{"compound": "monoclinic AgSbS₂", "space_group": "C2/c, #15", "expt.": "band gap 1.7 eV (miargyrite), density 5.36 g/cm³ (miargyrite)", "method": "hybrid DFT (HSE06)", "calculated smallest direct band-gap energy Eg,dir [eV]": 2.42, "volumetric mass density [g cm⁻³]": 4.90, "ΔE vs. competing phases [meV/atom]": -19}
{"compound": "CuBaSbTe₃", "space_group": "Pmn2₁, #31", "method": "r2SCAN with independent particles and HSE06's gap", "maximum theoretical power conversion efficiency (PCE) of a solar absorber layer 50 nm thick [%]": 11.1}
{"compound": "ZrHgAs₂O₈", "space_group": "I4̄, #82", "system": "temperature: 300", "method": "Boltzmann equation in PET-MAD (on a structure that the potential relaxed and DFT didn't)", "phonon mean-free-path at a normalised accumulated thermal conductivity of 0.5 at 300 K (Peierls–Boltzmann equation, ML interatomic potential) [nm]": 19.3}
{"compound": "BrCl₆", "space_group": "P622, #177", "method": "r2SCAN+rVV10", "net magnetic moment μ [μB/atom]": 0.00}